DFT results

compound & space group & system & functional & remark & result \\
\hline
GaN (wurtzite), La content 33.3% of cation sites & - & (0001) film at +1% biaxial strain, one quasi-random Ga32La16N48 cell, single domain & LDA & not checked against measurements & piezoelectric tensor component e$_{33}$ 1.48 C/m²; piezoelectric tensor component e$_{31}$ -1.01 C/m²; piezoelectric tensor component e$_{15}$ -0.76 C/m²; substrate-clamped piezoelectric coefficient (e$_{31}$,f) -1.79 C/m² \\
pair of neutral B and Nb atoms in vacuum & - & lowest electronic state found, head-on collision, by centre-of-mass energy & scalar-relativistic Hartree-Fock & not checked against measurements & distance of closest approach r$_0$ at E = 3000 eV 0.2335 Å \\
amorphous In-Ga-O with In:Ga = 1:5 & - & Ga atom (with a share of the trapped electrons; neighbours O at 1.98, 2.04, 2.04 and 2.05 Å; nearest metal Ga at 2.56 Å; 1.64 Å from the defect) at an O vacancy (charge 0; the missing O was bonded to 3 Ga; nearest metals Ga at 1.5 Å, Ga at 1.6 Å, Ga at 2.3 Å, In at 3.1 Å and Ga at 3.4 Å) & r2SCAN & such values missed their lab check; a learned potential made the glass & quadrupole interaction constant C_Q of the ⁷¹Ga nucleus -9.5 MHz; EFG tensor asymmetry 0.37 \\
baddeleyite-type HfO$_2$ & - & Mg-on-Hf substitution, charge -2, no free-carrier scattering, averaged over directions & HSE06 (partly with r2SCAN force constants) + T-matrix and Boltzmann transport & the same calculation in r2SCAN missed its lab check on dopants that give free carriers; the defect's scattering is probably a little low; the host's anharmonic force constants fit less well than usual & critical defect density n$_c$ for a 10% loss of lattice thermal conductivity (LTC) at room temperature 5.5e+19 cm^-3; critical defect density n$_c$ for a 50% loss of lattice thermal conductivity (LTC) at room temperature 8e+20 cm^-3 \\
gaseous TiCl3(OiPr)⁻ & - & doublet, anion of: trichloro(isopropoxo)titanium & ωB97X-D3(BJ) & - & max. bond angle Cl-Ti-O 118 deg \\
polar orthorhombic (space group No. 29, Pca2_1) Hf$_{0.5}$Zr$_{0.5}$O$_2$ containing W on 6.25% of cation sites and compensating cation-site vacancies on 3.12% of cation sites & - & stress-free, one quasi-random Zr15Hf14W2O64 cell, uniform polarization reversal with oxygen crossing the cation planes, through Pbcm & r2SCAN+rVV10 & - & cell volume per cation at the saddle point 32.61 Å3; calculated energy band gap (at the transition state) 2.8 eV \\
t-HfO$_2$:In (P42/nmc) with 12.5% In on the cation sublattice and 3.12% charge-compensating V_O on the O sublattice & - & stress-free, one quasi-random Hf28In4O62 cell & LDA & not checked against measurements; the tetragonal cell is distorted, and is tetragonal only on average & minimum pseudocubic lattice parameter 5.031 Å; length of the middle pseudocubic axis 5.038 Å; max(a$_{pc}$, b$_{pc}$, c$_{pc}$) 5.078 Å \\
beta-Ga$_2$O$_3$ & C2/m & complex of a Ga monovacancy and a Ge-on-Ga substitution, charge 0, spin 1, on the Ga site with 4 O at a mean 1.84 Å and the Ga site with 4 O at a mean 1.84 Å, about C2h symmetry, nucleus: Ge with 6 O at 1.90 to 1.93 Å, part of the defect, 3.72 Å from the atom with the most spin & r2SCAN on HSE06 geometries & - & e²qQ/h of ⁷³Ge -13.2 MHz; N↑ − N↓ in the atom's Voronoi cell -0.001 electrons \\
amorphous Si$_3$N$_4$ with 4.3×10¹⁴ cm⁻² NH$_2$ and 4.3×10¹⁴ cm⁻² NH & - & tricarbonyl(trimethylenemethane)ruthenium adsorbed on a full inhibitor layer of benzotriazole (bound by benzotriazole + NH2* → C6H4N3* + NH3; 3.4 per nm²), less one molecule per cell,, 1.16 nm² cell & HSE06-D3(BJ)//r2SCAN+rVV10 & not checked against measurements; one patch of a glass that a learned potential made; the slab has a lower form & molecular ΔE$_{ads}$ (negative for binding) -0.75 eV \\
solid Pb(Me)4 & - & molecular crystal, space group Pa-3, 8 formula units per primitive cell & r2SCAN+rVV10//rev-vdW-DF2 & the same calculation in rev-vdW-DF2 missed its lab check on differences between like compounds; melting and decomposition are ignored; the crystal has an imaginary mode & log10(p$_{vap}$/Pa) at -125 °C -3.8; log10(p$_{vap}$/Pa) at -75 °C 0.9; log10(p$_{vap}$/Pa) at -25 °C 3.6; log10(p$_{vap}$/Pa) at 25 °C 5.4; T$_{sub}$(P$_{vap}$ = 1 Torr) 218 K \\
Rh & - & In substitutional & PBEsol & this method missed its lab check & V$_{rel}$ 5.2 Å3; dE_f/dε for biaxial strain in the (111) plane, tension positive -143 meV/%; formation energy change per unit tensile strain under [100] uniaxial stress -38 meV/% \\
a-InGaZnO$_4$ (cooling rate 270 K/ps) & - & Ga atom (neighbours O at 1.83, 1.83 and 1.84 Å; H at 1.64 Å; nearest metal Zn at 2.93 Å; 1.64 Å from the defect) at an O vacancy holding one H (charge +1; as H on metal; the missing O was bonded to 1 Ga and 3 Zn; nearest metals Ga at 1.8 Å, Zn at 2.1 Å, Zn at 2.3 Å, Zn at 2.8 Å and Zn at 2.9 Å) & HSE06 ΔSCF on r2SCAN geometries & not checked against measurements; a learned potential made the glass; without the cell's charged background, about 0.2 eV higher per unit of positive charge & Ga 2p core-level binding energy shift relative to the Ga average in the defect-free film -0.15 eV \\
Ir & Fm$\bar{3}$m & free-standing (111) nanofilm (thickness 0.22 nm), 1 atomic layer, 300 K, current along [10-1] & PBEsol on rescaled r2SCAN geometries & not checked against measurements; the relaxation wasn't fully converged & ballistic conductance per unit width at E − E$_F$ = -0.2 eV 11.0 G₀/nm; ballistic conductance per unit width at E − E$_F$ = -0.1 eV 10.8 G₀/nm; ballistic conductance per unit width at E − E$_F$ = +0.1 eV 10.1 G₀/nm; ballistic conductance per unit width at E − E$_F$ = +0.2 eV 8.81 G₀/nm \\
AlH(acetylacetonato) adsorbate on Al/Co-terminated CoAl(110) & - & acac: acetylacetonate & rev-vdW-DF2 & this method missed its lab check & ΔE$_{form}$ (ref. Al(s), CH$_4$(g), H$_2$O(g), H$_2$(g)) 1.39 eV \\
amorphous In-Zn oxide (In:Zn = 1:3) & - & Zn atom (bonded to 4 O; 3.19 Å from the defect) at interstitial H (charge -1; as H on metal; nearest metals Zn at 1.7 Å, Zn at 1.7 Å, Zn at 2.6 Å, In at 3.0 Å and Zn at 3.1 Å) & r2SCAN & such values missed their lab check; a learned potential made the glass; usually not the lowest form at this charge; includes a lasting rearrangement of the glass & C_Q (e²qQ/h) of ⁶⁷Zn -15.2 MHz; EFG tensor asymmetry 0.80 \\
Mo & Im$\bar{3}$m & Ta solute substituting for Mo at the edge dislocation with Burgers vector 1/2⟨111⟩, Burgers vector 1/2⟨111⟩, line along ⟨112⟩, glide plane (110), one defect per 7.7 Å of line & r2SCAN on PBEsol geometries & this method missed its lab check in other metals & binding energy to the dislocation (positive = attractive) 0.24 eV \\
gaseous diisopropyltellurium (Te(iPr)2) & - & Te atom (bonded to 2 C), isolated molecule & HSE06 ΔSCF on r2SCAN+rVV10 geometries & its lab check passed, but lacked some of these elements; its calibration, in a metal, may not carry over & binding energy E$_b$ of the tellurium 3d5/2 level with respect to the vacuum level on a scale anchored to one measured peak 578.98 eV \\
pair of neutral Cu and Pb atoms in vacuum & - & lowest electronic state found, relative to the separate atoms & scalar-relativistic MP2 & not checked against measurements & interaction potential at an internuclear distance of 0.8 Å 509.7 eV; interaction potential at an internuclear distance of 0.9 Å 315.8 eV \\
the reaction Ru(acac)2(CO)2* → Ru(CH3C(O)CHC(CH2)O)(acac)(CO)2* + H* on Ru(0001) precovered with 12.6 Si per nm² & - & 1.59 nm² cell, acac: acetylacetonate & harmonic transition-state theory on RPBE//rev-vdW-DF2 & the surface itself rearranges; an adsorbed state may be short-lived; the layer has a lower arrangement that the search missed; the barrier may be far too high, as the path may not begin at the reactant's lowest pose; the layer rearranges into a lower form than its reference; the search may have missed a lower arrangement of the layer; only an estimate, as no saddle converged; may be too fast, as any rise to the separated fragments isn't counted; the reactant is unbound in this method, so this means little & log10 of the forward rate coefficient in s⁻¹ at 200 °C -7.0; log10 of the forward rate coefficient in s⁻¹ at 300 °C -4.0; log10 of the forward rate coefficient in s⁻¹ at 400 °C -1.9 \\
wurtzite AlN with Sr on 12.5% of the cation sites and Ti on 12.5% of the cation sites & - & stress-free, one quasi-random Al36Sr6Ti6N48 cell & r2SCAN+rVV10 & - & static dielectric tensor component ε$_{11}$ = ε$_{22}$ at constant strain (3 ∥ c) 10.28; ε$_{33}$^S (static) 11.90 \\
an isolated pair of neutral Ar and Cd atoms & - & lowest electronic state found, relative to the separate atoms & scalar-relativistic r2SCAN & not checked against measurements & interaction potential at an internuclear distance of 0.25 Å 9073.5 eV; interaction potential at an internuclear distance of 0.3 Å 6061.8 eV; interaction potential at an internuclear distance of 0.35 Å 4139.4 eV; interaction potential at an internuclear distance of 0.4 Å 2896.1 eV; interaction potential at an internuclear distance of 0.5 Å 1557.3 eV; interaction potential at an internuclear distance of 0.6 Å 916.1 eV \\
STHs (O-O peroxide defect, q = +2) in a-In-Zn-O (In/Zn = 2/1) & - & on atoms within a few Å of an O site at the top of the valence band, originally bonded to Zn at 1.89 Å, In at 2.05 Å, Zn at 2.10 Å, In at 2.19 Å, Fermi level at the conduction band minimum, against the perfect film & HISS & a learned potential made the glass; not checked against measurements, and a related check on crystals missed; one site in one model; includes a lasting rearrangement of the glass & formation energy in charge state +2 3.38 eV \\
bare TiN(100) & - & reaction HfCl4 → HfCl3* + Cl* at a full inhibitor layer of aniline (bound by aniline → C6H6N* + ½ H2; 4.5 per nm²), less one molecule per cell,, 1.78 nm² cell & r2SCAN+rVV10 & not checked against measurements & E(adsorbed products) − E(separated reactants) -2.75 eV \\
Ge-H bond cleavage in Ge(SiH$_3$)$_2$F-H (SiGe cluster model) by aqueous OH⁻ & - & 3 further explicit waters, etchant at 1 mol/L, associative path & ωB97M-V/C-PCM//B3LYP-D4 & this method missed its lab check; the change with temperature is unreliable; ωB97M-V's barriers for Ge and SiGe are far above those from measured etch rates & log10 of the Eyring rate constant per bond (s⁻¹) at 80 °C and 1 M etchant -2.1 \\
gaseous HfCl(NMe2)3 & - & name: chlorotris(dimethylamido)hafnium & ωB97X-D3(BJ) & - & Hf–Cl distance 2.407 Å; central atom–ligand distance d(Hf–N) 2.020 Å; angle subtended at Hf by Cl and N 111 deg; nitrogen–hafnium–nitrogen angle 108 deg \\
gaseous AlH2(iBu) & - & name: dihydrido(isobutyl)aluminium & ωB97X-D3(BJ) & - & zero-point energy E$_{ZP}$ 3.676 eV \\
La–Y co-doped polar o-phase HfO$_2$ (Pca2_1) with La on 6.25% and Y on 6.25% of cation sites, compensated by vacancies on 3.12% of O sites & - & stress-free, one quasi-random Hf28La2Y2O62 cell, uniform polarization reversal with the polar and spacer layers swapping roles & r2SCAN & not checked against measurements & energy barrier for polarization reversal 68.1 meV per formula unit; E$_{reversed}$ − E$_{initial}$ (dopants fixed in place) 52.3 meV per formula unit; P$_s$ along c (ΔP/2) 41.3 μC/cm2 \\
short-circuited capacitor of orthorhombic Pca2_1 Hf$_{0.5}$Zr$_{0.5}$O$_2$(001) with TaN(001) electrodes & - & 8 cation planes thick, ordered alloy, rock-salt TaN strained to fit the film, abrupt single-domain model, polarization counted from cubic fluorite & PBEsol on r2SCAN+rVV10 geometries & not checked against measurements; the electrode is strained by up to 6.9% & E$_z$ in the film (+z along the out-of-plane polarization) -1.5 MV/cm \\
fluorinated anatase TiO2(001), with 4.7 terminal F per nm² & - & etch step HBr(g) → Br (on 1 Ti) + H (on 1 O) (HBr splitting its H-Br bond, starting over Ti and O), 1.28 nm² cell & ωB97M-V//r2SCAN+rVV10 & not checked against measurements; a higher saddle may lie on the way; the saddle covers only a later part of the step; the saddle covers only part of the step & reverse barrier 0.80 eV \\
H-Si(100) surface (2×1, 1 H on each dimer atom) & - & etch step H2O2(g) → H2O (near the surface, with no covalent bond to it) + O (on a further Si and its neighbour Si), with the surface's Si-Si parted (the first reaction of H2O2 near the Si-Si dimer bond of (*Si)2(*SiH)SiH; biaxially strained by +2%), 1.23 nm² cell & rev-vdW-DF2//r2SCAN+rVV10 & not checked against measurements & initial-state adsorption energy E$_{ad}$ (negative for binding) -0.29 eV; reaction energy from separated reactants to product -4.71 eV \\
amorphous SiO$_2$ with 4.1 OH/nm² & - & bis(tert-butylimido)bis(dimethylamido)molybdenum adsorbed on a full inhibitor layer of bis(dimethylamino)dimethylsilane (bound by SiMe2(NMe2)2 + H* → SiC4H12N* + C2H7N; 2.1 per nm²), 1.45 nm² cell & ωB97M-V//r2SCAN+rVV10 & not checked against measurements; one patch of a glass that a learned potential made; the slab has a lower form & molecular ΔE$_{ads}$ (negative for binding) -0.90 eV \\
dissociative electron capture by SbS yielding Sb⁻ + S in the gas phase & - & - & B2GP-PLYP-D3(BJ)//ωB97X-D3(BJ) & not checked against measurements & reaction threshold energy from thermochemistry at 0 K 2.62 eV \\